Simulation summary

| Formula | Space group | Method | Remark | E_mix (ref. InAlP2 and GaAlP2, both R3m) [meV/atom] |
|---|---|---|---|---|
| ordered In0.25Ga0.25Al0.5P | R3m | PBE | doubtful: the cell and its end members may not have kept one structure | 8.696 |